First-principles data

LDA predicts that monoclinic SnCdSeTe (space group Cm, monoclinic) has an electronic density of states near the Fermi level (within about 0.2 eV) of 0.152 states/eV per atom.

r²SCAN gives tetragonal FePt2Ni (space group P4/mmm, tetragonal) (remark: not the ground state) an electronic density of states near the Fermi level (within about 0.2 eV) of 0.550 states/eV per atom, an average electron speed at the Fermi level of 4.462 10⁵ m/s, a spin polarization P close to the Fermi level of -52.10 % and a max. atomic spin moment ms of 3.482 μB.

r²SCAN predicts that WRuO4 (space group Cmmm) (-2.25% biaxial strain in the (100) plane) has an electronic density of states near the Fermi level (within about 0.2 eV) of 0.377 states/eV per atom, a strain energy Es of 24.26 meV per atom and a mean in-plane stress σ∥ (positive = tensile) of -15.96 GPa.

GGA-PBEsol predicts that orthorhombic Au2NiIn (space group Pmmm, orthorhombic) has an electronic density of states near the Fermi level (within about 0.2 eV) of 0.581 states/eV per atom and an average electron speed at the Fermi level of 5.009 10⁵ m/s.

r2SCAN+rVV10 predicts that VN (space group P63/mmc) has an electronic density of states near the Fermi level (within about 0.2 eV) of 0.374 states/eV per atom.

GGA-PBEsol predicts that Co2PtNiSi4 (space group Pm) (-3% biaxial strain in the (001) plane, other dimensions held) has an electronic density of states near the Fermi level (within about 0.2 eV) of 0.238 states/eV per atom, a strain energy Es of 37.00 meV per atom and a mean in-plane stress σ∥ (positive = tensile) of -16.99 GPa.

optB88-vdW predicts that monoclinic VPtSe4 (space group C2/m, monoclinic) has an electronic density of states near the Fermi level (within about 0.2 eV) of 0.413 states/eV per atom, a spin polarization P close to the Fermi level of 60.65 % and a max. atomic spin moment ms of 1.278 μB.

GGA-PBEsol gives VMoN2 (space group P4/mmm) an electronic density of states near the Fermi level (within about 0.2 eV) of 0.852 states/eV per atom, an average electron speed at the Fermi level of 3.731 10⁵ m/s, a spin polarization P close to the Fermi level of 16.09 % and a max. atomic spin moment ms of 0.496 μB.

r²SCAN predicts that orthorhombic TiVP2 (space group Imm2, orthorhombic) has an electronic density of states near the Fermi level (within about 0.2 eV) of 0.557 states/eV per atom, an average electron speed at the Fermi level of 2.119 10⁵ m/s, a spin polarization P close to the Fermi level of -40.35 % and a max. atomic spin moment ms of 0.601 μB.

SCAN gives D022 ZrAl3 (space group I4/mmm, tetragonal) (at the lattice parameters of ZrGa3) an electronic density of states near the Fermi level (within about 0.2 eV) of 0.294 states/eV per atom.

GGA-PBE gives hexagonal ordered W0.5Mo0.5Ru3 (space group P-6m2, hexagonal) (under biaxial strain of +1% in the (0001) plane) an electronic density of states near the Fermi level (within about 0.2 eV) of 1.013 states/eV per atom.

GGA-PBEsol gives B2 AlRh (at the lattice parameters of MnRh) an electronic density of states near the Fermi level (within about 0.2 eV) of 0.279 states/eV per atom.

rVV10 predicts that rhombohedral PtNi4 (space group R-3m, rhombohedral) (under biaxial strain of +2% in the (0001) plane) has an electronic density of states near the Fermi level (within about 0.2 eV) of 1.638 states/eV per atom, a spin polarization P close to the Fermi level of -76.79 % and a max. atomic spin moment ms of 0.751 μB.

LDA gives CdI2-type TiTe2 (+2.4% [1-100] uniaxial strain, lateral dimensions fixed) an electronic density of states near the Fermi level (within about 0.2 eV) of 0.461 states/eV per atom, an average electron speed at the Fermi level of 4.279 10⁵ m/s, a strain energy Es of 4.327 meV per atom and an axial stress under uniaxial loading (tensile positive) of 2.178 GPa.

r²SCAN predicts that orthorhombic ordered Sr0.5Ca0.5RuO3 (space group Imm2, orthorhombic) (+2% [100] uniaxial strain, lateral dimensions fixed) has an electronic density of states near the Fermi level (within about 0.2 eV) of 0.281 states/eV per atom, a spin polarization P close to the Fermi level of -99.85 % and a max. atomic spin moment ms of 1.458 μB.

TPSS predicts that orthorhombic TaWCN (space group Pmm2, orthorhombic) (+2% (001) biaxial strain, out-of-plane dimension fixed) has an electronic density of states near the Fermi level (within about 0.2 eV) of 0.072 states/eV per atom.